Calculated properties

With r2SCAN+rVV10 + transition-state theory with a kT/h prefactor, we obtain for O vacancy near the amorphous Al2O3/amorphous InGa3Zn2O8 interface (1.2 Å into the amorphous Al2O3 from interface 1, total charge 0, reaction: the O vacancy + H2 → 2 H on its cations) (remark: one path at one site in one model; the products have a lower arrangement; not checked against measurements) a common logarithm of the zero-point-corrected back-reaction rate in s⁻¹ at 125 °C of 3.0 and a common logarithm of the zero-point-corrected back-reaction rate in s⁻¹ at 400 °C of 7.3. With r2SCAN + transition-state theory with a kT/h prefactor, we obtain for a Si dangling bond (backed by three Si, a model of the Pb1 centre) near the interface of model 2 of the SiO2/Si(001) interface (1.1 Å into the Si from interface 2, total charge 0, reaction: Si-H → H in one of that atom's back bonds) (remark: one path at one site in one model; the bonds that change differ from those named; an end point may not be fully relaxed; more than one step, with one saddle converged; the path dips below its end; the same calculation in HSE06 missed its lab check) a common logarithm of the zero-point-corrected back-reaction rate in s⁻¹ at 125 °C of 8.3 and a common logarithm of the zero-point-corrected back-reaction rate in s⁻¹ at 400 °C of 10.4. With HISS + transition-state theory with a kT/h prefactor, we obtain for a Ga dangling bond (backed by three N) near the interface of Al2O3 on Al0.25Ga0.75N(0001) (0.9 Å into the Al0.25Ga0.75N from interface 1, the Ga face, (0001), of Al0.25Ga0.75N against Al2O3, total charge 0, reaction: Ga• + NH3 → Ga-NH2 + H) (remark: one path at one site in one model; the released atom ends up bonded, not free; not checked against measurements) a common logarithm of the zero-point-corrected back-reaction rate in s⁻¹ at 125 °C of 7.9 and a common logarithm of the zero-point-corrected back-reaction rate in s⁻¹ at 400 °C of 10.2. With HSE06 + transition-state theory with a kT/h prefactor, we obtain for a Si dangling bond (backed by two Si and one Ge, a model of the Pb1 centre) near the interface of SiO2 on Si0.75Ge0.25(001) strained to Si (1.0 Å into the Si0.75Ge0.25 from interface 1, total charge -1, reaction: Si-H + H in a bond of the channel → bare Si + H2) (remark: one path at one site in one model; the bonds that change differ from those named; the products have a lower arrangement; this method missed its lab check) a common logarithm of the zero-point-corrected back-reaction rate in s⁻¹ at 125 °C of 0.2 and a common logarithm of the zero-point-corrected back-reaction rate in s⁻¹ at 400 °C of 5.6.